Computed values

At the DFT-PBE level, W_Ti in cubic TiC (1 in every 16 substituted) shows a density of states within about 0.4 eV of the Fermi energy of 0.210 states/eV per atom.